Computed values

Compound, Space group, Case, Theory, Volume [A^3/atom]
YZr3N4, Pm-3m, -, PET-OMAD-S (machine-learned potential), 12.3
CaMgIn, P4/nmm, at a pressure of 3 GPa, hybrid DFT (HSE06), 26.3
Na3TaSe2S2, Fmm2, -, DFT-PBEsol, 29.7
ordered Mg0.25Cd0.75S0.5Se0.5, R3m, -, hybrid DFT (HSE06), 26.5
SrZnPdGe2, I-4m2, -, BLYP, 21.9
ScTaC2, R-3m, -, hybrid DFT (HSE06), 11.6
Mg2Cd3S3Te2, R3m, -0.8% uniaxial strain along [11-20], DFT-PBEsol, 27.5
CuAuSb4, Fdd2, -, AM05, 24.1
BeZnTe2, Pmn21, -, PET-MAD-S 1.6+D3(BJ) (machine-learned potential), 25.0
V2S5, P21/m, -0.5% equibiaxial strain in (001), r²SCAN+rVV10, 20.1
BaLaTe2, R-3m, +2% biaxial strain in the (0001) plane, DFT-PBEsol, 37.0
RhAl3, Pm-3n, -, PET-OMat-S (machine-learned potential), 14.8
Nb2VIr, Ama2, -, DFT (r2SCAN), 15.9
Si3C, P3m1, at a pressure of 3 GPa, DFT (r2SCAN), 14.4
ZnO2, Pa-3, +1% equibiaxial strain in (110), PBEsol+D3, 9.6
ordered Sr0.5Ca0.5AlSiO4F, C2, -, mBEEF, 11.2